Simulation summary

[PBE] SiGe3N4O2 (space group P1, triclinic), S-for-N substitution (site 2 of 4), 1 in 12: substitution energy = 2.81 eV
[vdW-DF-cx] Co4Si3Ge (space group R3, rhombohedral): energy of mixing from CoSi and CoGe in the P213 structure = 19.80 meV/atom
[PBEsol] ZrCrCN (space group P3m1, trigonal), (11-20) slab, 9.1 Å film: surface energy = 1.31 J/m²
[vdW-DF-C09] β-molybdenum disilicide, (0001) slab, 6.6 Å film (remark: doubtful: it includes the strain energy of another functional's geometry): surface energy = 2.58 J/m²
[r2SCAN] Mg2SnSiO6 (space group R3, rhombohedral), In-for-Si substitution, 1 in 4: lattice constant a = 5.099 Å, lattice constant c = 13.87 Å, mean distance from the doped site to its 6 nearest neighbours = 2.130 Å, change in volume per atom = 4.688 %
[PET-OMat-S (machine-learned potential)] Ni3Al2Sb2 (space group Cm, monoclinic), (010) slab, 7.9 Å film: surface energy = 1.11 J/m²
[GFN1-xTB (tight binding)] NbWS3Se, ultrathin sheet: density of states within about 0.4 eV of the Fermi level = 0.556 states/eV per atom
[optB88-vdW] SnPtS4 (space group C2/m, monoclinic), ultrathin sheet, 3 layers: ionization potential = 6.23 eV
[PBEsol] Hf4Co7Ge6 (space group Im-3m, cubic), Ti-for-Hf substitution, 12.5% Ti: lattice constant a = 7.737 Å, mean distance from the doped site to its 12 nearest neighbours = 2.725 Å, change in volume per atom = -0.856 %
[r2SCAN] ferroelectric orthorhombic hafnium oxide (remark: doubtful: it includes the strain energy of another functional's geometry): energy of formation = -3.91 eV per atom [experiment: HfO2 (monoclinic, P21/c): formation enthalpy -1144.7 kJ/mol, or -3.9547 eV/atom (298 K)]
[PET-OMAD-S (machine-learned potential)] IrO2 (space group P42/mnm), W substituting for Ir, 1 in 8: substitution energy = -3.38 eV
[LDA] ScInN2 (space group I41/amd, tetragonal), (001) slab, 6.8 Å film: ionization potential = 4.16 eV
[PBEsol] LiF (space group Fm-3m), Ag substituting for Li, 1 in 16: lattice constant a = 4.109 Å, mean distance from the doped site to its 6 nearest neighbours = 2.280 Å, change in volume per atom = 8.271 %
[r2SCAN] Ag2S (space group Cmcm), (010) surface, 10.4 Å film: mean distance to the nearest neighbour = 2.415 Å, distance between the film's outermost nuclei = 10.23 Å, shortest distance between two atoms = 2.377 Å
[PBEsol] ferroelectric LiTaO3 (space group R3c), (11-20) surface, 7.7 Å film: ionization potential = 7.02 eV
[PBE] K2NaCl3 (space group P-3m1, trigonal), Rb-for-K substitution, 1 in 8 (remark: doubtful: it includes the strain energy of another functional's geometry): substitution energy = 0.10 eV
[MACE-MPA-0 (machine-learned potential)] MgCdCr4Se8 (space group F-43m, cubic): volume = 22.7 Å³ per atom
[PBE0@PBE] NaNbO3 (space group R3c), (11-20) surface, 8.2 Å film: electron affinity = 3.27 eV
[PW91] marcasite iron ditelluride (space group Pnnm, orthorhombic), (010) slab, 15.4 Å film (remark: doubtful: it includes the strain energy of another functional's geometry): surface energy = 0.99 J/m²
[MACE-MPA-0 (machine-learned potential)] YCo4Ni (space group Cmmm): volume = 13.9 Å³ per atom
[PBEsol] CoCuSi2 (space group Pmc21, orthorhombic): energy of formation = -0.32 eV per atom
[PBEsol] theta-TaN (space group P-6m2), neutral Ta vacancy, 36-atom cell: density of states within about 0.4 eV of the Fermi level = 0.211 states/eV per atom
[PBEsol] Ti5Te4 (space group I4/m, tetragonal), neutral N in an interstitial position, 27-atom cell: density of states within about 0.4 eV of the Fermi level = 0.724 states/eV per atom
[LDA] alpha-Ga4GeO8 (space group C2/m), Pb substituting for Ga (6-fold site), 12.5% Pb: theoretical widest gap near the Fermi level = 1.171 eV, theoretical gap between filled and empty levels = 0.000 eV
[PBEsol] arsenic triselenide (As2Se3), I-for-Se substitution (site 1 of 3) in a sheet, 16.7% I (remark: doubtful): work function = 4.43 eV
[r2SCAN] ZnSnSb2, (110) film, about 9 Å thick: electron affinity = 4.50 eV
[MACE-MPA-0 (machine-learned potential)] VWSi4 (space group C2/m, monoclinic): volume = 13.2 Å³ per atom
[PBEsol] Co2Ag (space group I4/mmm, tetragonal): lowest optical phonon at the zone centre (negative if imaginary) = 124.7 cm⁻¹
[PBEsol] ruthenium dioxide (RuO2) (space group Pa-3, cubic), (110) slab, 3.4 Å film: surface energy = 1.62 J/m²
[PET-OMat-S (machine-learned potential)] GeSi11 (space group P-4m2): bulk modulus = 85 GPa
[PBE+D3(BJ)] Ga2TeSe (space group Cm, monoclinic): hole mass (harmonic mean over directions) = 0.324 m_e
[PBE+D3(BJ)] SnTiS4 (space group P-3m1, trigonal), In-for-Ti substitution, 1 in 4: substitution energy = 3.35 eV